First-principles data

At the rev-vdW-DF2 level, SiH3SiH2(ads) on Ru(0001) with an initial acetylacetonate coverage of 1.9 per nm² (1.59 nm² cell, acac: acetylacetonate) (remark: this method missed its lab check on clean surfaces; an adsorbate has partly split; an adsorbed state may be short-lived; the clean surface's cell may differ in width) shows a change in adsorbate binding energy from the clean surface (positive = weakened, negative = strengthened) of 0.51 eV.
According to RPBE//rev-vdW-DF2, Ni(iPr-amd)2 adsorbed on Al/Ni-terminated NiAl(110) precovered with 2.4 CH3 per nm² (1.64 nm² cell, iPr-amd: N,N'-diisopropylacetamidinate) (remark: the same calculation in rev-vdW-DF2 missed its lab check on clean surfaces; it binds differently on the clean surface) has a change in adsorbate binding energy from the clean surface (positive = weakened, negative = strengthened) of 0.62 eV.
According to optB88-vdW//rev-vdW-DF2, Si2H6 adsorbed on the Si-precovered (2.6 nm⁻²), Ni/Si-terminated (111) surface of NiSi (surface cell area 1.16 nm²) (remark: the same calculation in rev-vdW-DF2 missed its lab check on clean surfaces; an adsorbed state may be short-lived; it binds differently on the clean surface) has a change in adsorbate binding energy from the clean surface (positive = weakened, negative = strengthened) of -0.17 eV.
According to rev-vdW-DF2, MoCl5 adsorbed on the Mo(110) surface precovered with 10.7 × 10^14 NH/cm² (surface cell area 1.12 nm²) (remark: this method missed its lab check on clean surfaces; the layer rearranges into a higher form than its reference, and a lower one may exist; an adsorbed state may be short-lived; it may split as it lands) has a change in adsorbate binding energy from the clean surface (positive = weakened, negative = strengthened) of 3.31 eV.
At the rev-vdW-DF2 level, Co(tmeda)Cl2 adsorbed on Co/Si-terminated CoSi(100) precovered with 16.6 Si per nm² (1.56 nm² cell, tmeda: tetramethylethylenediamine) (remark: this method missed its lab check on clean surfaces; the surface itself rearranges; the layer rearranges into a lower form than its reference; an adsorbed state may be short-lived; it binds differently on the clean surface) shows a change in adsorbate binding energy from the clean surface (positive = weakened, negative = strengthened) of 0.92 eV.
According to rev-vdW-DF2, Rh(CH3C(O)CHC(CH2)O)(acac)2 adsorbed on Rh(111) precovered with 15.9 Si per nm² (1.57 nm² cell, acac: acetylacetonate) (remark: this method missed its lab check on clean surfaces; it binds differently on the clean surface) has a change in adsorbate binding energy from the clean surface (positive = weakened, negative = strengthened) of 1.00 eV.
At the RPBE//rev-vdW-DF2 level, SiI4 on Si-terminated tetragonal MoSi2(112) at an initial Si adatom coverage of 7.3 × 10¹⁴ cm⁻² (surface cell area 1.24 nm²) (remark: the same calculation in rev-vdW-DF2 missed its lab check on clean surfaces; an adsorbate has partly split; an adsorbed state may be short-lived; the search may have missed a lower arrangement of the layer; it binds differently on the clean surface) shows a change in adsorbate binding energy from the clean surface (positive = weakened, negative = strengthened) of 1.13 eV.
At the rev-vdW-DF2 level, SiH4 adsorbed on Si-terminated C54-TiSi2(111) precovered with 8.8 Si per nm² (1.36 nm² cell) (remark: this method missed its lab check on clean surfaces; a pose with a barely broken bond is lower; an adsorbed state may be short-lived) shows a change in adsorbate binding energy from the clean surface (positive = weakened, negative = strengthened) of -0.03 eV.